Simulation summary

| Crystal | Symmetry | Case | Functional | Result |
|---|---|---|---|---|
| ordered V2In0.5Al0.5C | P-6m2, hexagonal | - | MS-PBEl | density of states within about 0.4 eV of the Fermi level 0.605 states/eV per atom |
| Rb | I4/mmm | (001) surface, 21.3 Å film | WC | surface energy 0.23 J/m2 |
| Sb2Ga2O4SeS | I4mm, tetragonal | - | r2SCAN | hole mass (harmonic mean over directions) 0.649 m_e; highest zone-centre vibration of the computed cell 623.7 cm⁻¹ |
| D022 NbAl3 | I4/mmm, tetragonal | As_Nb, 11.1% As-doped | PBEsol | density of states within about 0.4 eV of the Fermi level 0.231 states/eV per atom |